{"formula": "Ti₂LaSi₄", "sg": "No. 139", "xc": "SCAN", "density of states N(E) averaged over approximately EF ± 0.2 eV [states/eV per atom]": 0.403}
{"formula": "Hf₃S₂Se₃Te", "sg": "No. 156", "case": "(0001)-plane biaxial strain: -0.8%", "xc": "r2SCAN+D3(BJ)", "density of states N(E) averaged over approximately EF ± 0.2 eV [states/eV per atom]": 0.171, "elastic strain energy [meV atom⁻¹]": 1.531, "direction-averaged in-plane stress σip (positive for tension) [GPa]": -1.145}
{"formula": "Y2La2ON3", "sg": "Pm", "xc": "PBEsol+SOC", "density of states N(E) averaged over approximately EF ± 0.2 eV [states/eV per atom]": 0.182}
{"formula": "ZnCuIrSr", "sg": "No. 160", "case": "uniaxially strained by -1.5% along [1-100], zero transverse strain", "xc": "r2SCAN+SOC", "density of states N(E) averaged over approximately EF ± 0.2 eV [states/eV per atom]": 0.421, "avg. Fermi velocity vF [10⁵ m/s]": 4.727, "elastic strain energy [meV atom⁻¹]": 2.769, "uniaxial stress (tension positive) [GPa]": -2.769}
{"formula": "WMo₃N₄", "sg": "No. 187", "xc": "DFT-HSE06", "density of states N(E) averaged over approximately EF ± 0.2 eV [states/eV per atom]": 0.373}
{"formula": "trigonal BaSi₂", "case": "uniaxially strained by -2.4% along [11-20], zero transverse strain", "xc": "DFT (LDA)", "density of states N(E) averaged over approximately EF ± 0.2 eV [states/eV per atom]": 0.344, "avg. Fermi velocity vF [10⁵ m/s]": 6.067, "elastic strain energy [meV atom⁻¹]": 5.517, "uniaxial stress (tension positive) [GPa]": -3.300}
{"formula": "FeIr7", "sg": "Fm-3m", "xc": "DFT-r2SCAN", "remark": "not the ground state", "density of states N(E) averaged over approximately EF ± 0.2 eV [states/eV per atom]": 0.764, "degree of spin polarisation around EF [%]": 2.36, "largest atomic spin magnetic moment [μ_B]": 3.494}
{"formula": "WTiZr", "sg": "No. 74", "xc": "vdW-DF3-opt2", "density of states N(E) averaged over approximately EF ± 0.2 eV [states/eV per atom]": 1.377}
{"formula": "RhZr₃Hf₂", "sg": "No. 166", "xc": "LAK", "density of states N(E) averaged over approximately EF ± 0.2 eV [states/eV per atom]": 1.125}
{"formula": "Pt₅Ge", "sg": "No. 12", "xc": "optB88-vdW", "density of states N(E) averaged over approximately EF ± 0.2 eV [states/eV per atom]": 0.891}
{"formula": "InNb₃", "sg": "No. 223", "case": "under an applied pressure of 6 GPa", "xc": "DFT-PBEsol", "density of states N(E) averaged over approximately EF ± 0.2 eV [states/eV per atom]": 1.492}
{"formula": "ZrHf₃C₄", "sg": "No. 139", "xc": "r2SCAN+SOC", "density of states N(E) averaged over approximately EF ± 0.2 eV [states/eV per atom]": 0.121}
{"formula": "IrBa", "sg": "No. 194", "xc": "DFT-HSE06", "density of states N(E) averaged over approximately EF ± 0.2 eV [states/eV per atom]": 0.374, "avg. Fermi velocity vF [10⁵ m/s]": 7.682}
{"formula": "TiWSiC₃", "sg": "No. 156", "xc": "HISS", "density of states N(E) averaged over approximately EF ± 0.2 eV [states/eV per atom]": 0.264}
{"formula": "Sn₂AsSe", "sg": "No. 166", "case": "in the Sn₂AsTe lattice", "xc": "WC", "density of states N(E) averaged over approximately EF ± 0.2 eV [states/eV per atom]": 0.624}
{"formula": "PtIr₃", "sg": "No. 166", "xc": "DFT-HSE06", "density of states N(E) averaged over approximately EF ± 0.2 eV [states/eV per atom]": 0.742, "avg. Fermi velocity vF [10⁵ m/s]": 7.037}
{"formula": "SnRuCa", "sg": "No. 129", "xc": "PBEsol+SOC", "density of states N(E) averaged over approximately EF ± 0.2 eV [states/eV per atom]": 0.399}
{"formula": "YPtAg", "sg": "Cmcm", "xc": "vdW-DF-cx", "density of states N(E) averaged over approximately EF ± 0.2 eV [states/eV per atom]": 0.416}
{"formula": "AlCo₂Si₂", "sg": "No. 164", "case": "(0001)-plane biaxial strain: +1%", "xc": "DFT-r2SCAN", "density of states N(E) averaged over approximately EF ± 0.2 eV [states/eV per atom]": 0.298, "elastic strain energy [meV atom⁻¹]": 2.899, "direction-averaged in-plane stress σip (positive for tension) [GPa]": 3.753}
{"formula": "Mo₂HfSiC₄", "sg": "No. 156", "xc": "LDA+SOC", "density of states N(E) averaged over approximately EF ± 0.2 eV [states/eV per atom]": 0.230}
{"formula": "Au₂LaSrP₂", "sg": "No. 164", "xc": "SOGGA", "density of states N(E) averaged over approximately EF ± 0.2 eV [states/eV per atom]": 0.367}
{"formula": "1T-TiTe2", "sg": "P-3m1", "case": "+1.5% shear strain between [1-100] and [11-20]", "xc": "HISS", "density of states N(E) averaged over approximately EF ± 0.2 eV [states/eV per atom]": 0.257, "avg. Fermi velocity vF [10⁵ m/s]": 4.500}
{"formula": "Ru₃Hf₃BP₂", "sg": "No. 189", "xc": "TM", "density of states N(E) averaged over approximately EF ± 0.2 eV [states/eV per atom]": 0.409}
{"formula": "Nb₅Ti", "sg": "No. 12", "xc": "DFT-r2SCAN", "density of states N(E) averaged over approximately EF ± 0.2 eV [states/eV per atom]": 1.456}